zinc-blende BN, V_N–As_N center, in the lowest form on its migration path / DFT-r2SCAN (remark: not checked against measurements) / min eig(P_ij), elastic dipole tensor, q = +1, E_F − E_VBM = 0 (positive for expansion) 12.6 eV / middle eigenvalue of the elastic dipole tensor, charge state +1, E_F at the valence band maximum (positive for lattice expansion) 35.9 eV / largest eigenvalue of the defect force-dipole tensor at charge +1, with the Fermi level at the valence band edge (positive when the defect expands the lattice) 38.5 eV
sapphire (Al2O3), Ge_Al, in its lowest form at each charge / DFT-HSE06 (remark: not checked against measurements) / min eig(P_ij), elastic dipole tensor, q = +1, E_F − E_VBM = 0 (positive for expansion) -0.1 eV / middle eigenvalue of the elastic dipole tensor, charge state +1, E_F at the valence band maximum (positive for lattice expansion) -0.1 eV / largest eigenvalue of the defect force-dipole tensor at charge +1, with the Fermi level at the valence band edge (positive when the defect expands the lattice) 7.7 eV
4H-SiC, F_i–Cl_C center, in its lowest form at each charge / DFT-r2SCAN (remark: not checked against measurements) / lowest principal value of the force dipole tensor at defect charge q = 0 (positive when it dilates the crystal) 24.0 eV / median of the three elastic dipole tensor eigenvalues for the defect with charge 0 (positive when the crystal tends to expand) 28.4 eV / highest principal component of the elastic dipole tensor, P_max (charge state 0, positive for expansion of the host) 33.2 eV
fcc Rh, V_Rh–Au_Rh center, in the lowest form on its migration path / RPBE (remark: the same calculation in PBEsol missed its lab check) / P_min, lowest principal value of the elastic dipole tensor P_ij (P > 0 for expansion) -2.4 eV / intermediate principal elastic dipole component (sign convention: positive = expansive) -1.4 eV / P_1 (elastic dipole principal values ordered P_1 ≥ P_2 ≥ P_3, positive for dilatation of the crystal) -0.8 eV
beta-Si3N4 in No. 176, Ge_N, in its lowest form at each charge / DFT-HSE06 (remark: not checked against measurements) / min eig(P_ij), elastic dipole tensor, q = -1, E_F − E_VBM = 0 (positive for expansion) 3.8 eV / middle eigenvalue of the elastic dipole tensor, charge state -1, E_F at the valence band maximum (positive for lattice expansion) 24.3 eV / largest eigenvalue of the defect force-dipole tensor at charge -1, with the Fermi level at the valence band edge (positive when the defect expands the lattice) 32.1 eV
quartz (SiO2) in No. 154, F_i–C_O center, in its lowest form at each charge / DFT-r2SCAN (remark: the supercell may bias an open shell's anisotropy; not checked against measurements) / lowest principal value of the force dipole tensor at defect charge q = 0 (positive when it dilates the crystal) 0.8 eV / median of the three elastic dipole tensor eigenvalues for the defect with charge 0 (positive when the crystal tends to expand) 4.1 eV / highest principal component of the elastic dipole tensor, P_max (charge state 0, positive for expansion of the host) 8.0 eV
monoclinic InGaZnO4 in No. 10, H_i–V_In center, with its cations ordered, in its lowest form at each charge / HSEsol (remark: not checked against measurements) / min eig(P_ij), elastic dipole tensor, q = -2, E_F − E_VBM = 0 (positive for expansion) -2.5 eV / middle eigenvalue of the elastic dipole tensor, charge state -2, E_F at the valence band maximum (positive for lattice expansion) 0.6 eV / largest eigenvalue of the defect force-dipole tensor at charge -2, with the Fermi level at the valence band edge (positive when the defect expands the lattice) 2.8 eV
m-HfO2, F_O–F_O center, in its lowest form at each charge / DD-r²SCAN (remark: the pair may not be bound; not checked against measurements) / min eig(P_ij), elastic dipole tensor, q = +2, E_F − E_VBM = 0 (positive for expansion) -4.5 eV / middle eigenvalue of the elastic dipole tensor, charge state +2, E_F at the valence band maximum (positive for lattice expansion) 3.1 eV / largest eigenvalue of the defect force-dipole tensor at charge +2, with the Fermi level at the valence band edge (positive when the defect expands the lattice) 4.8 eV
zincite (ZnO), Ni_Zn, in its lowest form at each charge / DFT-HSE06 (remark: not checked against measurements) / min eig(P_ij), elastic dipole tensor, q = +1, E_F − E_VBM = 0 (positive for expansion) -0.5 eV / middle eigenvalue of the elastic dipole tensor, charge state +1, E_F at the valence band maximum (positive for lattice expansion) 0.6 eV / largest eigenvalue of the defect force-dipole tensor at charge +1, with the Fermi level at the valence band edge (positive when the defect expands the lattice) 0.6 eV
zinc-blende GaAs in F-43m, interstitial B, in the lowest form on its migration path / DFT-r2SCAN (remark: a rival form or path lies close; this method missed its lab check) / min eig(P_ij), elastic dipole tensor, q = -1, E_F − E_VBM = 0 (positive for expansion) -1.2 eV / middle eigenvalue of the elastic dipole tensor, charge state -1, E_F at the valence band maximum (positive for lattice expansion) 3.6 eV / largest eigenvalue of the defect force-dipole tensor at charge -1, with the Fermi level at the valence band edge (positive when the defect expands the lattice) 15.7 eV
HfSiO4 in I41/amd, F on O's site next to a vacancy of O, in its lowest form at each charge / DFT-HSE06 (remark: not checked against measurements) / min eig(P_ij), elastic dipole tensor, q = -1, E_F − E_VBM = 0 (positive for expansion) -3.0 eV / middle eigenvalue of the elastic dipole tensor, charge state -1, E_F at the valence band maximum (positive for lattice expansion) -1.1 eV / largest eigenvalue of the defect force-dipole tensor at charge -1, with the Fermi level at the valence band edge (positive when the defect expands the lattice) 3.3 eV
wurtzite AlN, Pd_Al, in its lowest form at each charge / DD-r²SCAN (remark: not checked against measurements) / min eig(P_ij), elastic dipole tensor, q = +1, E_F − E_VBM = 0 (positive for expansion) 7.0 eV / middle eigenvalue of the elastic dipole tensor, charge state +1, E_F at the valence band maximum (positive for lattice expansion) 7.3 eV / largest eigenvalue of the defect force-dipole tensor at charge +1, with the Fermi level at the valence band edge (positive when the defect expands the lattice) 7.3 eV